Calculated properties

[r2SCAN+U+rVV10] triclinic Tl₂GaTiCl₆ [P1̄]: electron effective mass = 2.70 m₀
[r²SCAN] CsLiF2 [C2/c]: electron effective mass = 0.51 m₀
[r²SCAN] cubic HgIr₂S₄ [Fd3̄m]: electron effective mass = 0.43 m₀
[r²SCAN] K6Si2O7 [P21/c]: electron effective mass = 0.50 m₀